crystal & symmetry & functional & remark & result \\
\hline
NBBF & R32, #155 & hybrid DFT (HSE06) & - & calculated band gap 8.38 eV \\
Fe4Ba4O11 & Cmmm, #65 & DFT (r2SCAN) & - & density 6.27 g/cm³; cohesive energy 5.33 eV/atom \\
K2YCuSb2 & P-4m2 & DFT (r2SCAN) & - & volume 32.0 Å³/atom \\
Mo4Fe3CoO16 & Cm, #8 & r²SCAN+U & the magnetic order is undecided & largest atomic moment 3.45 μB; magnetisation 0.00 T; lead of parallel spins over the best other order 0.0 meV per magnetic atom \\